Simulation summary

Fm-3m Cu(111) on Amm2 La4O4Se3(010); r2SCAN+rVV10 (remark: this method failed a lab check: work of separation); work per unit area to separate the interface into two free surfaces: 1.37 J/m2
orthorhombic CaZrO3(010)/orthorhombic FeSe2(101); r2SCAN+rVV10; work per unit area to separate the interface into two free surfaces: 1.13 J/m2; shortest interfacial contact distance: 2.23 angstrom; interface dipole potential: -1.93 eV
cubic ScS(100) contact on cubic SrO(100), fit 2; r2SCAN+rVV10 with HSE06 band edges (remark: this method failed a lab check: a barrier's change between two metals on one substrate); barrier height ΦBn: 1.06 eV; barrier height ΦBp: 3.71 eV
CaMg5As4 in P-3m1, trigonal; r2SCAN; V/N: 22.2 Å3/atom
Zr6Ti4Al3Sb3 in P-62m, hexagonal; r2SCAN; maximum local magnetic moment: 0.38 μ_B; magnetic polarization J: 0.00 T; magnitude of the spin polarisation P at the Fermi energy: 0.00 %; ferromagnetic stabilization energy relative to the lowest competing magnetic order: -7 meV per magnetic atom
Fd-3m Ge(111) on R-3 CrGeTe3(0001); r2SCAN+rVV10 with HSE06 band edges; valence band offset ΔEv (positive if lower in the substrate): 0.422 eV
Fddd Ag2SeO4(001) on P63/mmc WSe2(0001); r2SCAN+rVV10; work per unit area to separate the interface into two free surfaces: 0.371 J/m2; shortest interfacial contact distance: 3.11 angstrom; interface dipole potential: 0.681 eV
Sb in contact with GaP(110); r2SCAN; specific interface energy γi: 0.628 J/m2
Zn3TeSe2 in Cc, monoclinic; an estimate of the branch point (r2SCAN); charge neutrality level (CNL) measured from the top of the valence band: 1.02 eV
I4/mmm Sr2ZnN2(001) on F-43m GaSb(100); r2SCAN+rVV10; work per unit area to separate the interface into two free surfaces: 1.07 J/m2; shortest interfacial contact distance: 1.90 angstrom; interface dipole potential: -2.90 eV
Pnnm NiSb2(010) on Pm-3m Na3OCl(100), fit 4; r2SCAN+rVV10; shortest interfacial contact distance: 2.11 angstrom; interface dipole potential: 1.93 eV
SrFI on phosphorene; r2SCAN+rVV10 with HSE06 band edges (remark: this method failed a lab check: barrier for holes); valence band offset ΔEv (positive if lower in the top layer): 1.83 eV
cubic Li(110)/tetragonal CuAl2(211), fit 4; r2SCAN+rVV10; work per unit area to separate the interface into two free surfaces: 1.83 J/m2; shortest interfacial contact distance: 2.44 angstrom; contact potential difference (CPD): -0.866 eV
spinel ZnIn2O4 in Fd-3m; HSE06 with spin-orbit coupling where it matters, over all directions; effective mass of electrons: 0.24 m0
tetragonal Mo2N(001) contact on cubic CrN(100); r2SCAN+rVV10 with HSE06 band edges (remark: this method failed a lab check: a barrier's change between two metals on one substrate); barrier height ΦBn: 0.162 eV; barrier height ΦBp: 1.46 eV
orthorhombic SrZrO3(010)/cubic CaS(100); r2SCAN+rVV10; work per unit area to separate the interface into two free surfaces: 1.74 J/m2; shortest interfacial contact distance: 2.41 angstrom; interface dipole potential: -0.564 eV